Calculated properties

At the r²SCAN level, the yttrium–fluorine complex (Y_Ge–F_O) in α-quartz germanium dioxide [P3121, No. 152] (charge-state-specific ground-state geometry) (remark: the supercell may bias an open shell's anisotropy; not checked against measurements) shows a slope of the formation energy with tensile biaxial strain in the (001) plane (charge +1, Fermi level at the valence band top) of -53 meV/%, a slope of the formation energy with tensile strain under uniaxial stress along [100] (charge +1, Fermi level at the valence band top, minimum over orientations) of -55 meV/% and a slope of the formation energy with tensile strain under uniaxial stress along [100] (charge +1, Fermi level at the valence band top, maximum over orientations) of 25 meV/%. At the DD-r2SCAN level, the tin–carbon complex (Sn_Hf–C_O) in m-hafnium oxide (charge-state-specific ground-state geometry) (remark: not checked against measurements) shows a relaxation volume (charge +4, Fermi level at the valence band top) of 10.8 Å³, a relaxation volume (charge +4, Fermi level at the conduction band bottom) of 15.8 Å³, a slope of the formation energy with tensile biaxial strain in the (001) plane (charge +4, Fermi level at the valence band top) of -103 meV/% and a slope of the formation energy with tensile strain under uniaxial stress along [100] (charge +4, Fermi level at the valence band top) of 95 meV/%. At the rev-vdW-DF2 level, the reaction Hf(NH3)Br4* → Hf(HBr)(NH2)Br3* on Hf/N-terminated HfN(100) shows a N-H distance in the transition state (breaking bond) of 2.27 Å, a Br-H distance in the transition state (forming bond) of 1.45 Å, a magnitude of the transition state's imaginary frequency (rigid slab) of 180 cm-1, a net Bader charge on the adsorbate in the transition state of -0.83 e and a zero-point correction to the forward barrier of -0.18 eV. According to r2SCAN+rVV10, SnSSe stacked AbC BaC on a HfSe2 layer, its Se side down and S side up (Se-Sn-S) (stacking listed bottom to top, anions in uppercase, layers strained to a common in-plane lattice constant) (remark: not checked against measurements) has a calculated band gap of 0.76 eV. At the rev-vdW-DF2 level, dissociation of adsorbed SiI3OH into adsorbed SiI3 and OH on the (110) surface of tetragonal MoSi2, Mo/Si-terminated (remark: this method missed its lab check) shows an activation barrier from the adsorbed reactant of 1.24 eV and an energy of the transition state relative to the gas-phase reactant of -1.78 eV. According to ωB97M-V//ωB97X-D3(BJ), the gas-phase dissociation MgCp(OSiMe3) → Mg(OSiMe3) + Cp (remark: not checked against measurements) has a bond dissociation energy at 0 K of 3.61 eV. At the r2SCAN+rVV10 level, one N2 molecule in GeSe glass (at one cell's bottleneck, in a ring of 8 Ge and 7 Se atoms, centred 2.31 Å from the nearest atom of the undisturbed glass, closest contact N to Ge 2.74 Å, at the transition state) (remark: a learned potential made the glass; bonds of the glass change; a lower path may be missing) shows a harmonic wavenumber of the guest with the glass held still (highest mode) of 2350 cm-1, a harmonic wavenumber of the guest with the glass held still (2nd highest mode) of 270 cm-1, a harmonic wavenumber of the guest with the glass held still (3rd highest mode) of 240 cm-1, a harmonic wavenumber of the guest with the glass held still (4th highest mode) of 180 cm-1 and a harmonic wavenumber of the guest with the glass held still (5th highest mode) of 150 cm-1. At the rev-vdW-DF2 level, the band of the symmetric Ru-C stretch of CH2 bonded to C and Ru (one mode per cell) at the reacting site after the step Ru(dmbd)(CO)3 → Ru(dmbd)(CO)2* + CO* (dmbd = 2,3-dimethylbutadiene) on bare Mo(110) surface (supercell cross-section 1.1 nm²) (remark: the product may have lower forms) shows a mean length of the stretching bonds of 2.189 Å. At the ωB97X-D3(BJ) level, the product complex of the gas-phase protolysis MnCp2 + CH3SH → Mn(CH3S)Cp + CpH (sextet) shows a H-C distance (bond that the reaction forms) of 1.10 Å and a H-C Mayer bond order (bond that the reaction forms) of 0.91. According to LAK ΔSCF on r2SCAN geometries, an O atom (neighbours Ga at 2.03 Å (which has 5 O), Ga at 2.04 Å (5 O), In at 2.18 Å (5 O), In at 2.37 Å (6 O); 2.42 Å from the defect) at interstitial H (charge -1; as H on metal; nearest metals Ga at 1.7 Å, In at 2.2 Å, In at 2.8 Å, Ga at 2.9 Å and Ga at 3.1 Å) in amorphous ternary oxide containing indium and gallium in a mole ratio of 2 to 1 (remark: not checked against measurements; a learned potential made the glass; the structure isn't a minimum in HSE06; usually not the lowest form at this charge; without the cell's charged background, about 0.2 eV higher per unit of positive charge) has a core-level O 1s binding-energy shift (relative to its element's mean in the defect-free film) of -0.12 eV. At the PBEsol ΔSCF on r2SCAN+rVV10 geometries level, an N atom (in a molecule with no bond to the surface; bonded to N and C) of intact adsorbed benzotriazole on H_fcc/Ru(0001) at θ_H = 1 (θ = 0.99 nm⁻²) (remark: not checked against measurements; a charge-transfer final state, so the main line may lie higher) shows a core-level N 1s binding-energy shift (relative to N bonded to N and C in gaseous benzotriazole, after adding the adsorbate-free surface's work function) of -1.43 eV. According to r2SCAN on r2SCAN+rVV10 geometries, a surface W atom (bonded to 10 W, and to Cl and Zr of the adsorbate; 0.1 Å above the adsorbate-free surface's top heavy atom; one of 4 alike) beside intact adsorbed ZrCl4 on pristine W(110) (θ = 0.88 nm⁻²) (remark: partly dissociated, with a bond stretched by over 18%) has a Bader charge of W (ground state) of 0.09 e, a Bader charge of W (with the core hole, counting its charge) of -0.50 e and a range of the initial-state W 4f7/2 shifts over the like atoms (highest less lowest) of 0.36 eV. At the level of a mean-field microkinetic model on optB88-vdW//rev-vdW-DF2 (worse than guessing on published processes), thermal ALD of CuAl2 on Al/Cu-terminated θ-CuAl2(101) from Cu(hfac)2, then AlI3, then H2 (doses: 10 Pa for 2 s then 100 Pa for 10 s then 100 Pa for 10 s, with 5 s purges, hfac: hexafluoroacetylacetonate) (remark: this model missed its lab check; the precursor already loosens a ligand as it lands; the model has no sink for the precursor's carbon, so any that stays limits growth; saturation is unsure, as dense layers rebuild the surface; no growth of CuAl2, with solid C favoured; that may be false, as this functional puts deposition too far uphill) shows a net Al growth per cycle (300 °C) of -0.050 atoms/nm² and a net Cu growth per cycle (300 °C) of 0.00 atoms/nm². According to r²SCAN, phosphorus incorporated on the nitrogen sublattice in w-aluminum nitride (charge state +4) (remark: metastable, as the same atoms form a lower defect) has a Bader charge of N (one atom 3.0 Å from the defect's centre) of -2.37 e, a Bader charge of N (mean over 2 atoms 3.1 Å from the defect's centre) of -2.38 e, a Bader charge of Al (one atom 3.2 Å from the defect's centre) of 2.40 e, a Bader charge of N (one atom 3.3 Å from the defect's centre) of -2.37 e, a Bader charge of Al (one atom 3.3 Å from the defect's centre) of 2.40 e and a Bader charge of N (one atom 3.4 Å from the defect's centre) of -2.39 e. At the r2SCAN+rVV10 level, a single Re adatom on Au(100) (remark: the adatom is metastable, as it's lower once it enters or rearranges the surface) shows an energy change on exchange with a surface atom of -0.628 eV. According to PBEsol on rescaled r2SCAN geometries, a freestanding 1.62-nm-thick (10-10)-oriented thin film of niobium disilicide [P6222, No. 180] (23-layer slab, Si-terminated on both sides, outermost Si–Si interlayer spacing 0.66 Å before relaxation) (remark: not checked against measurements) has an excess energy over the bulk crystal (0 K, surplus atoms referred to diamond Si) of 0.228 eV/atom and an excess energy per nominal surface area (0 K, surplus atoms referred to diamond Si) of 2.04 J/m².